Simulation summary

Formula & Symmetry & System & Theory & Remark & Result \\
\hline
a-Al$_2$O$_3$ with an OH site density of 7.2 sites/nm² & - & reaction MoOF4 → MoOF3* + F* at a full inhibitor layer of (dimethylamino)trimethylsilane (bound by SiMe3(NMe2) + H* → SiC3H9* + C2H7N; 2.7 per nm²), simulation cell cross-section 1.11 nm² & rev-vdW-DF2//r²SCAN+rVV10 & not checked against measurements; from a constrained structure, not a true saddle; one patch of a glass that a learned potential made; the slab has a lower form & transition-state level, with the zero of energy at the separated reactants 0.62 eV; reaction barrier from the adsorbed state 1.06 eV; shift of the transition-state energy by the inhibitor, inhibited less uninhibited surface, each at its best site 1.05 eV \\
clean Ru(0001) surface & - & surface Ru atom (bonded to 9 Ru, and to C of the adsorbate; level with the adsorbate-free surface's top heavy atom) beside intact adsorbed HfCp2Me2, coverage = 0.99/nm2 & r²SCAN+rVV10 & at best metastable, as a reacted form is lower & Ru-Ru bond length (min) 2.57 angstrom; largest bond length d(Ru–Ru) 2.76 angstrom; bond length between surface Ru and adsorbate C 2.18 angstrom \\
hydrolytic Si–N scission mediated by aqueous H$_3$PO$_4$ in a Si(NH$_2$)$_2$F-NH$_2$ cluster representing silicon nitride & - & 3 additional explicit water molecules, 1 M etchant, associative mechanism & LC-ωPBE-D3(BJ)/SMD//B3LYP-D4 & this method missed its lab check; the change with temperature is unreliable; ωB97M-V's Si-N barriers are far below those from measured etch rates & common logarithm of the transition-state theory (TST) rate per bond per second in 1 molar etchant at 80 °C -2.6; common logarithm of the transition-state theory (TST) rate per bond per second in 1 molar etchant at 160 °C 0.2 \\
gaseous RhO & - & name: rhodium monoxide & ωB97M-V//ωB97X-D3(BJ) & - & spin multiplicity of the ground state 4 \\
Si surface vacancy on MnP-structured IrSi(010) with mixed Ir–Si termination & - & ideal, unreconstructed surface & DFT (PBEsol) & the same calculation in r2SCAN missed its lab check on pure metals' adatoms; the perfect crystal would probably distort at 0 K; a lower path may exist; this ideal face wouldn't be stable in equilibrium; the crystal distorts easily, so it may depend on the cell; may not be converged with the cell's size & activation energy for diffusion along [100] (formation + migration), stoichiometric crystal at 300 °C 2.02 eV; effective diffusion barrier across [100], formation energy plus migration barrier, stoichiometric crystal at 300 °C 2.02 eV \\
the reaction cyclo[CH(CH2CH3)CH2CH2CH2CH2]* → cyclo[C(CH2CH3)CH2CH2CH2CH2]* + H* on Rh(111) & - & - & harmonic transition-state theory on RPBE//rev-vdW-DF2 & the reactant is unbound in this method, so this means little & log10 of the rate constant of the forward reaction in s⁻¹ at 200 °C 0.2; log10 of the rate constant of the forward reaction in s⁻¹ at 300 °C 2.3; log10 of the rate constant of the forward reaction in s⁻¹ at 400 °C 3.8 \\
dissociative (e,2e) reaction of gas-phase SeHI leading to neutral SeH and the I⁺ ion & - & - & B2GP-PLYP-D3(BJ)//ωB97X-D3(BJ) & not checked against measurements & thermochemical threshold at 0 K 11.93 eV \\
amorphous WO3 with 4.1 OH per nm² (a model of tungsten's native oxide) & - & reaction O-H* + hexyne → O-(hexyne·H)* (hexyne = 3-hexyne), 1.46 nm² cell, gas at 10 Pa & transition-state theory on r²SCAN+rVV10 & this method missed its lab check on sticking probabilities; one patch of a glass that a learned potential made; the product can fall back, so it assumes a further step that takes 1 s & log₁₀ of the net reaction rate per surface site (s⁻¹) at 150 °C, side reactions ignored -1.9; log₁₀ of the net reaction rate per surface site (s⁻¹) at 250 °C, side reactions ignored -1.6; log₁₀ of the net reaction rate per surface site (s⁻¹) at 350 °C, side reactions ignored -1.6; log₁₀ of the net reaction rate per surface site (s⁻¹) at 450 °C, side reactions ignored -2.8 \\
calcium fluoride & Fm-3m, No. 225 & vanadium at the calcium position & r²SCAN with HSE06 band edges & less sure for a partly filled d or f shell; the host's gap may be too narrow; this method missed its lab check & transition level ε(+2/+1) measured from the VBM 2.23 eV; transition level ε(+2/+1) measured down from the CBM 7.22 eV; transition level ε(+1/0) measured from the VBM 5.63 eV; donor ionization energy (+1/0) 3.81 eV; acceptor ionization energy (0/-1) 8.64 eV; transition level ε(0/-1) measured down from the CBM 0.81 eV \\
clean Mo(110) surface & - & surface Mo atom (bonded to 10 Mo, and to C of the adsorbate; level with the adsorbate-free surface's top heavy atom; one of 2 alike) beside intact adsorbed benzene, coverage = 0.89/nm2 & PBEsol ΔSCF on r²SCAN+rVV10 geometries & its lab check passed, but had no case like this & BE(Mo 3d5/2) relative to the Fermi edge with single-line experimental calibration 227.68 eV; Mo 3d5/2 binding energy shift relative to the substrate peak -0.22 eV \\
copper & Fm-3m, No. 225 & Al-N pair (Al on Cu's site and interstitial N), 108 atoms in the defect-free supercell & PBEsol on rescaled r²SCAN geometries & not checked against measurements; only an order of magnitude, with no vibrational entropy & equilibrium log₁₀[c$_{pair}$/(c$_1$ c$_2$)] in dilute solution at 100 °C (c$_1$ and c$_2$ for unpaired atoms, all concentrations per host atom) 5.5; equilibrium log₁₀[c$_{pair}$/(c$_1$ c$_2$)] in dilute solution at 400 °C (c$_1$ and c$_2$ for unpaired atoms, all concentrations per host atom) 3.4 \\
zinc-blende SiGe & F-43m & B on Si's site next to a vacancy of Si, an ordered alloy, charge 0, spin 1/2, about Cs symmetry, nucleus: Ge with 4 Si at 2.40 to 2.41 Å, 4.0 Å from the atom with the most spin, mean of 2 alike & HSE06 hybrid DFT & the isotropic part lacks core polarization & smallest-magnitude principal value of the ⁷³Ge hyperfine tensor -7.55 MHz; principal HFCC A(⁷³Ge), intermediate in magnitude -7.91 MHz; ⁷³Ge principal hyperfine coupling constant (largest in magnitude) -14.2 MHz \\